Calculations on BaRh$_{3}$B$_{2}$ in P6/mmm, No. 191 with r²SCAN yield a formation energy of -0.48 eV/atom.